Simulation summary

Zn3SeS2 (Pmn21); DFT (r2SCAN); r2SCAN high-frequency relative permittivity: 5.77
ZnZrS2Cl2 (P-3m1); r2SCAN+D4; minimum eigenvalue of the hole effective-mass tensor: 0.34 m0; splitting between the top two valence bands at the VBM: 0.00 eV; mean valence-band hole mass parallel to the layers: 0.34 m0
CdSiSe2S (C2/m); DFT (r2SCAN); mean atomic volume: 26 Å³ per atom
MgNi2H3 (I4/mmm); DFT (r2SCAN); ρ_calc: 5.18 g/cm³; energy above the convex hull of competing phases: 11 meV per atom; cohesive energy per atom: 3.19 eV atom⁻¹; Fermi-level density of states: 0.18 per eV per atom
ScHf3Ni2 (Fmm2); DFT (r2SCAN); volume-normalized absorption cross-section of a small spherical particle in water, averaged over λ = 700–1350 nm: 4.5 μm² per μm³; volume-normalized absorption cross-section of a small spherical particle in water, averaged over λ = 400–700 nm: 17.0 μm² per μm³
Ba2Al2WO8 (P4bm); DFT (r2SCAN); E_form: -3.0 eV atom⁻¹
Li2Rh6B3 (P-6m2); DFT (r2SCAN); ρ_calc: 9.01 g/cm³; cohesive energy per atom: 5.20 eV atom⁻¹; Fermi-level density of states: 0.348 per eV per atom
CaZn2Se3 (Cmc21); DFT (PBE); ρ_calc: 4.19 g/cm³; energy above the convex hull of competing phases: 100 meV per atom; cohesive energy per atom: 3.05 eV atom⁻¹
Cs3BiF6 (Fm-3m); HSE06, of the electrons alone, at long wavelengths; n_max − n_min: 0.000; refractive index n: 1.480
KPt2S3 (R-3m); r2SCAN+rVV10; frequency of the softest optical mode at the Brillouin-zone center: 53 cm^-1; frequency of the highest optical mode at the Γ point (LO–TO splitting included): 356 cm^-1
MgCu2Si2 (I4/mmm); DFT (PBEsol); magnetic moment: 0.0 Bohr magnetons per atom
KCl3 (P21); r2SCAN+rVV10; E_form: -1.3 eV atom⁻¹
CaPd3P (P4/nmm); r2SCAN, for the best-conducting or the mean polarisation; lowest plasmon excitation energy (polarization-averaged or polarized along the best-conducting direction): 12.38 eV
nickel sulfate (Cmcm); r2SCAN+rVV10; largest local moment: 1.68 μB; Js: 0.00 T; FM stabilisation energy against the most favourable competing order: -17.2 meV per magnetic atom [lab value: ordered moment 2.1 μB (orthorhombic, for Ni, 4.2 K)]
PdSbPo (P213); r2SCAN with spin-orbit coupling; Fermi-surface-averaged spin splitting in r²SCAN: 98 meV
Rb2MnCrBr6 (I4/m); r2SCAN+U+rVV10; E_form: -1.5 eV atom⁻¹
MgTeO4 (I41md); DFT (r2SCAN); ρ_calc: 5.41 g/cm³; energy above the convex hull of competing phases: 47 meV per atom; cohesive energy per atom: 4.28 eV atom⁻¹
Li2CeP2 (P-3m1), temperature: 600; scattering in proportion to the density of states in r2SCAN with spin-orbit coupling; Seebeck coefficient S at 600 K and zero doping for a scattering rate proportional to the density of states: 767 μV/K
Bi2InAlSe6 (Pm); optB86b-vdW; ρ_calc: 6.52 g/cm³; energy above the convex hull of competing phases: 39 meV per atom
Sr2YbTl2H2 (I4/mmm); DFT (r2SCAN); mean atomic volume: 24 Å³ per atom
NaSrN (P4/nmm); HSE06, on the structure from rev-vdW-DF2, of the electrons alone, at long wavelengths; refractive index n (HSE06): 2.425; Δn (HSE06): 0.120
boron monosulfide (C2/m); hybrid DFT (HSE06); computed bandgap energy: 3.5 eV [lab value: BS (rhombohedral (r-BS), R-3m): optical gap 3.1 eV (powder, absorption onset at 400 nm, p-type, UV-vis absorption)]
Sc3Pd2Bi3 (P3m1), element: Pd; r2SCAN, with a core hole; average Pd 3d5/2 binding energy (core-hole method): 337.28 eV; ΔEB of Pd 3d5/2 (max − min over sites): 0.01 eV
beryllium tungstate (F-43m); DFT (r2SCAN); εs: 4
YTh3C2 (R3m); DFT (PBEsol); magnetic moment: 0.0 Bohr magnetons per atom
Cs3CaF5 (Immm); hybrid DFT (HSE06); computed minimum direct band gap: 7.61 eV
ZrMoC2 (P63/mmc); PBEsol, quasi-harmonic to first order; PBEsol coefficient of linear thermal expansion (CLTE) at 300 K, averaged over the three axes: 4.4 ppm/°C; linear thermal expansivity α averaged from 300 K to 1000 K using the PBEsol functional: 5.6 ppm/°C; average Grüneisen parameter at 300 K (PBEsol): 1.50; (1/a)(da/dT) at 300 K from PBEsol: 4.5 ppm/°C; axial thermal expansivity in the b direction at 300 K from DFT-PBEsol: 4.5 ppm/°C; axial thermal expansivity in the c direction at 300 K from DFT-PBEsol: 4.2 ppm/°C
ZnSbAs (I212121); hybrid DFT (HSE06); computed minimum direct band gap: 0.99 eV; ρ_calc: 5.94 g/cm³; energy above the convex hull of competing phases: 79 meV per atom
Sr3WP4 (I-43m); DFT (PBE); mh* along the heaviest direction: 0.48 m0; DOS effective mass md* for holes: 0.95 m0; splitting between the top two valence bands at the VBM: 0.00 eV; smallest separation ΔE_min to the next band for near-edge hole states: 0.00 eV; n-type Nv*K*: 3.0
K2NiH5 (P4/mmm); r2SCAN+rVV10; E_form: -0.3 eV atom⁻¹
cubic perovskite KPaO3; DFT (r2SCAN); computed Kane energy at the minimum direct band gap: 0.00 eV
CuCrF6 (R-3), element: Cu; r2SCAN+U+V (U and V by linear response); maximum local magnetic moment (r2SCAN+U+V): 2.37 μB